Compound  Symmetry  Theory  Result
BaSr2As4  Fdd2, No. 43  r²SCAN+rVV10  field gradient Vzz (Ba) 5.25 ×10²¹ V/m²; field gradient's asymmetry (Ba) 0.28; quadrupole coupling size (Ba) 29.9 MHz; highest NQR line (Ba) 15.2 MHz; field gradient Vzz (Sr) -2.99 ×10²¹ V/m²; field gradient's asymmetry (Sr) 0.56
La3Mg2Co2  C2/m, No. 12  r²SCAN  field gradient Vzz (Mg) 0.99 ×10²¹ V/m²; field gradient's asymmetry (Mg) 0.93; quadrupole coupling size (Mg) 4.76 MHz; highest NQR line (Mg) 1.27 MHz; field gradient Vzz (Co) -3.44 ×10²¹ V/m²; field gradient's asymmetry (Co) 0.74